rhombohedral Nb3Ta2Ge in R-3m, rhombohedral; DFT-HSE06; D(E) averaged from about 0.2 eV below to about 0.2 eV above EF 0.728 states/eV per atom
D022 Ni3V; r2SCAN+rVV10; D(E) averaged from about 0.2 eV below to about 0.2 eV above EF 0.607 states/eV per atom; mean Fermi speed 2.935 10⁵ m/s